- Sc2AlN3(001) slab (Cmcm, #63), 4.3 Å thick layer: DFT (LDA) electron affinity 2.78 eV
- rock-salt LaTe (Fm-3m), Hf substituting for La, 1 in 16: DFT-PBEsol (remark: doubtful: it includes the strain energy of another functional's geometry) substitution energy 3.15 eV
- LaScTe (P4/nmm): DFT-PBE density of states within about 0.2 eV of the Fermi level 0.908 states/eV per atom
- Hf2ZrTiN4 (Pmmm, #47): AM05 (remark: doubtful: it includes the strain energy of another functional's geometry) energy of formation -1.82 eV per atom
- Pb3CdS4(11-20) slab (R-3m, #166), 6.1 Å thick layer: DFT-PBEsol mean distance to the nearest neighbour 2.617 Å, distance between the film's outermost nuclei 4.125 Å, shortest distance between two atoms 2.380 Å
- InGaAl4P6 (P3m1, #156): GFN1-xTB (tight binding) elastic constant C44 29.67 GPa, highest zone-centre vibration of the computed cell 407.0 cm⁻¹
- RuCuAl4 (I422, #97): PET-OMat-S (machine-learned potential) volume 15.7 Å³ per atom
- Zn3CdTe4 (P63mc, #186): DFT-PBEsol energy of mixing from CdTe and ZnTe in the P63mc structure 6.250 meV/atom
- WMoS2Te2 (Pm, #6), Sb_S center (site 4 of 4), 25% Sb doping: DFT (LDA) density of states within about 0.4 eV of the Fermi level 0.376 states/eV per atom
- VW2NbS8 (P3m1), neutral S vacancy (site 1 of 8), 36-atom cell, from the pure elements: PBE+D3(BJ) defect formation energy 3.59 eV
- GaAl5N5P (P3m1, #156): DFT-PBE density of states within about 0.4 eV of the Fermi level 0.082 states/eV per atom
- TaNbMo2Se8 (Pmm2, #25): optB88-vdW calculated band gap 0.00 eV